DFT results

## Nowotny–Juza lithium zinc arsenide
LDA results
calculated Eg: 0.78 eV
lab value: band gap = 1.51 eV

## tetragonal ordered CdSe0.5Te0.5 in P-4m2, tetragonal
r2SCAN+D3(BJ) results
calculated Eg: 0.97 eV

## tetragonal HfSiC2 in P-4m2, tetragonal, under biaxial strain of +1.5% in the (001) plane
PBE0 results
remark: doubtful: the step to a band edge, which was taken from another method's bands, may not hold here
calculated Eg: 1.34 eV

## cubic ZrPtGe in F-43m, cubic, under biaxial strain of +1% in the (111) plane
GW (G0W0 from PBE) results
calculated Eg: 1.38 eV

## tetragonal ordered In0.25Ga0.75P in P-4m2, tetragonal
HSE06 results
calculated Eg: 2.12 eV

## tetragonal Li2HI in P4/mmm, tetragonal
HSE06 results
calculated Eg: 3.94 eV

## cubic NaLiSe in F-43m, cubic
HSE06 results
calculated Eg: 3.54 eV

## rhombohedral ordered Mg0.5Zn0.5Se in R-3m, rhombohedral, under biaxial strain of +2% in the (0001) plane
WC results
calculated Eg: 0.25 eV